Compound  Symmetry  Theory  Remark  Result  experiment
TaOsGe  Pnma  r2SCAN  -  mass per unit volume 15.85 g/cm^3; cohesive energy Ec 6.89 eV atom⁻¹; DOS at the Fermi level 0.58 per eV per atom  -
ErCCl  C2/m  r2SCAN  -  cell volume per atom 19.8 A^3/atom  -
sodium hafnate (Na2HfO3)  No. 12  r2SCAN  -  bulk modulus 95 GPa  -
InO8Ta2Tb  No. 3  r2SCAN  -  maximum thickness-shear electromechanical coupling coefficient k² 45.7 %  -
NaPS2  P21/m  HSE06+D3  -  calculated smallest direct gap 0.60 eV; mass per unit volume 2.19 g/cm^3  -
BF4SbZn2  No. 33  r2SCAN+rVV10  -  magnetization M 0.00 μB/atom  -
HNiPYb  No. 129  r2SCAN  -  magnetization M 0.00 μB/atom  -
CsNa2NbS4  No. 121  r2SCAN+rVV10  -  magnetization M 0.00 μB/atom  -
Cu3InPd4  No. 123  r2SCAN  -  room-temperature resistivity 3.2 micro-ohm cm  -
CaSn  No. 63  r2SCAN  -  phonon-limited electrical resistivity at 300 K in the lowest-resistivity direction 32.59 micro-ohm cm; ρ_max/ρ_min over crystal directions 2.04; ρph(77 K) from Ziman's formula with r2SCAN 7.33 micro-ohm cm; phonon-limited temperature coefficient of resistivity α (r2SCAN, 300 K) 0.35 % per K; Drude momentum relaxation time at T = 300 K calculated with r²SCAN 14.8 fs; intraband plasma energy at the r2SCAN level 2.90 eV  -
Bi2PtTe2Se3  P-3m1  r2SCAN+D4  -  calculated E_gap 0.00 eV  -
orthorhombic tin monosulfide  No. 62  r2SCAN  -  m*_DOS,e 0.44 m₀; lightest principal electron mass 0.16 m₀; heaviest principal electron mass 0.39 m₀; energy of the next band above the CBM at the same k-point, relative to the CBM 0.87 eV; hole DOS mass 0.76 m₀; hole effective mass in the lightest direction 0.20 m₀  electron mass 0.45 m_e (density-of-states, approximate), hole mass 0.95 m_e (orthorhombic, density-of-states)
LiAg2Ga  Fm-3m  r2SCAN  -  cell volume per atom 15.6 A^3/atom  -
Au5MgPr2Zn2  No. 166  r2SCAN  4f moments left out  magnetization M 0.00 μB/atom  -
Sr2ScSbO6  P21/c  r2SCAN  -  optical dielectric constant 3.90; wavenumber of the lowest optical phonon at the Γ point 71 cm^-1; highest Γ-point phonon frequency including LO–TO splitting 778 cm^-1; mean polar phonon frequency 181 cm^-1  -
Hf3TiC3N  Pm-3m  anisotropic Eliashberg theory in PBEsol  -  critical temperature within the anisotropic Migdal–Eliashberg formalism 0.3 K  -